Computed values

compound; space group; case; functional; remark; result
CuCrO4; #15; -; r2SCAN+U+rVV10; -; compression modulus 61 GPa
chalcopyrite GaAs0.5P0.5; -; -; DFT-r2SCAN; -; electronic contribution to the dielectric constant from r2SCAN 10.35
Ra5Hg3Sb; #63; -; r2SCAN+D4; -; calculated E_gap 0.00 eV
CsGeOF; #33; Ga_{Ge} center; r2SCAN, against HSE06's band edges; -; "donor energy level below the bottom of the conduction band 2.42 eV; E_A − E_V 1.89 eV; energy separation between the deepest defect level and the nearest band edge 1.89 eV"
Ni5SiO7; #12; -; r2SCAN+U; -; formation energy per atom -1.64 eV atom⁻¹
LuTi5Pt5AuGe6; Cm; -; DFT-r2SCAN; -; "ρ_calc 10.26 g/cm^3; ΔE vs. competing phases 44 meV/atom; atomisation energy per atom 5.51 eV atom⁻¹"
CuVO4; #60; -; r2SCAN+U; -; "shear modulus 42 GPa; elastic modulus (E) 107 GPa"
Ba2Ta2O7; #227; -; TASK; -; calculated min. direct gap minus E_g (TASK mGGA) 0.00 eV
Zr3Pb2C2; #164; -; DFT-r2SCAN; -; "ρ_calc 8.91 g/cm^3; atomisation energy per atom 6.12 eV atom⁻¹; DOS at the Fermi level 0.336 per eV per atom"
Hf3Zr3Mo4N6S8Br4F2; #143; -; DFT-r2SCAN; -; "shear modulus 18 GPa; elastic modulus (E) 47 GPa"
Ca2Y2Se5; #166; -; r2SCAN+rVV10; -; "ρ_calc 4.42 g/cm^3; atomisation energy per atom 5.17 eV atom⁻¹"
Ba2GdO3F; #129; -; DFT-r2SCAN; -; volume 19.1 Å³/atom
(311) pyrochlore Tl2Ge2O7 surface; -; -; DFT-r2SCAN; may be polar; surface energy γ 1.30 J/m²
GeP2S6; #146; -; r2SCAN+rVV10; -; compression modulus 28 GPa
ScZrCdB3; #164; -; DFT-r2SCAN; -; "ρ_calc 5.92 g/cm^3; ΔE vs. competing phases 42 meV/atom; atomisation energy per atom 5.69 eV atom⁻¹; DOS at the Fermi level 0.46 per eV per atom"
(001) CaCu2GeS4 surface; #121; -; DFT-r2SCAN; may be polar; surface energy γ 0.96 J/m²
Sc2SiTe; #166; -; DFT-PBEsol; -; formation energy per atom -0.98 eV atom⁻¹
ScAl; #221; neutral v_{Sc} center; DFT-r2SCAN; -; M_tot(with vacancy) − M_tot(pristine) -2.32 μ_B
Mg3Pt5B; P-62m; -; DFT-r2SCAN; -; "ΔE vs. competing phases 36 meV/atom; DOS at the Fermi level 0.25 per eV per atom"
LaHfTaW2MoS10; P21/m; -; r2SCAN+rVV10; -; "ρ_calc 6.32 g/cm^3; ΔE vs. competing phases 71 meV/atom; atomisation energy per atom 5.86 eV atom⁻¹"
CdBe3Te4; #121; H_{i} center; r2SCAN, against HSE06's band edges; -; "donor energy level below the bottom of the conduction band 2.02 eV; E_A − E_V 0.74 eV; energy separation between the deepest defect level and the nearest band edge 0.74 eV; formation energy of interstitial H⁺ with the Fermi level at the valence band maximum 1.36 eV"
Li4Mg5Zn16Se21Cl4; #119; ion: Mn2+; r2SCAN+U, scaled to measurement; -; Mn²⁺ luminescence energy from r2SCAN+U 2.16 eV
Y2OsPtAl2; Pmc21; (011) surface; DFT-r2SCAN; -; surface energy γ 1.39 J/m²
CsNi25Sn5Te10; #83; -; r2SCAN+rVV10; -; "maximum local magnetic moment 0.31 μ_B; net magnetization 0.00 T; absolute value of the spin polarization at E_F 0.00 %; energy advantage of parallel spin alignment over the best alternative arrangement -8 meV per magnetic atom"
Cs2KLi2SiSe2; P-42m; -; DFT-HSE06; -; "calculated minimum vertical gap between the valence and conduction bands 2.13 eV; calculated energy gap including spin-orbit interaction 2.08 eV"
L12 Pt3Sn; -; neutral v_{Pt} center; r2SCAN with the RPA's correction; -; RPA-corrected platinum vacancy formation energy 0.97 eV
(10-11) Tl(OH)F2 surface; #160; -; r2SCAN+rVV10; -; surface energy γ 0.20 J/m²
Pr4Ru3Rh12Hg9B8; P-62m; -; r2SCAN, with faces that a learned potential relaxed and DFT didn't; -; 5 nm particle formation energy from slabs optimized with a machine learning potential rather than DFT -0.293 eV atom⁻¹
Ca9In3O2; #12; -; DFT-r2SCAN; -; formation energy per atom -1.22 eV atom⁻¹
(211) Hf3Pt surface; #223; -; DFT-r2SCAN; -; surface energy γ 1.91 J/m²
NaSbSe2; Fd-3m; -; r2SCAN+rVV10; -; net magnetic moment μ 0.00 μB/atom
(10-1) ZnGaAl2SiN5 surface; #4; -; DFT-r2SCAN; -; surface energy γ 2.14 J/m²